Computed values

Task: estimate the SCAN result for Al6Ni3Co2Ru (Pmm2).
Answer: magnetic moment 0.11 μB/atom

Task: estimate the r2SCAN meta-GGA result for a (0001) film of TaRh3 (about 11 Å thick, with Co for the outermost Rh).
Answer: magnetic moment 0.42 μB/atom

Task: estimate the HSE06 hybrid DFT result for a (110)-oriented surface of GdP (Fm-3m) (d_slab = 10.0 Å).
Answer: magnetic moment 3.51 μB/atom

Task: estimate the optB88-vdW result for a (100)-oriented surface of NiPd2 (I4/mmm) (d_slab = 6.8 Å).
Answer: magnetic moment 0.51 μB/atom

Q: What does r2SCAN+D3(BJ) give for Zr2VSe6 (R-3)?
A: The magnetic moment is 0.13 μB/atom.

Q: What does DFT (PBEsol) give for a (110)-oriented surface of CmO2 (Fm-3m) (d_slab = 9.5 Å)?
A: The magnetic moment is 2.00 μB/atom.

Q: What does DFT-LDA give for a (110)-oriented film of ZnNi2Mo (approx. thickness 7 Å, Cr instead of the outermost Mo)?
A: The magnetic moment is 0.32 μB/atom.

Q: What does DFT (PBEsol) give for a (001)-oriented surface of rock-salt AmP (d_slab = 11.3 Å)?
A: The magnetic moment is 3.00 μB/atom.

Task: estimate the DFT (PBEsol) result for a (001)-oriented surface of Ni4Pd (C2/m) (d_slab = 5.3 Å).
Answer: magnetic moment 0.65 μB/atom

Q: What does HSEsol give for a (100)-oriented surface of AgAu2Mn (I-4m2) (d_slab = 8.0 Å)?
A: The magnetic moment is 1.18 μB/atom.

Task: estimate the r2SCAN meta-GGA result for a (010)-oriented surface of O′3-type Na3SbCo2O6 (d_slab = 9.1 Å).
Answer: magnetic moment 0.50 μB/atom

Q: What does r2SCAN meta-GGA give for Zn3Fe3Nb2Zr4 (C2/m)?
A: The magnetic moment is 0.20 μB/atom.